Calculated properties

When a (100)-oriented GeLaPt2 surface (Pnma) (11.4 Å thick film) is calculated with r2SCAN+SOC (remark: doubtful: it includes the strain energy of another functional's geometry), the surface energy is 1.41 J/m².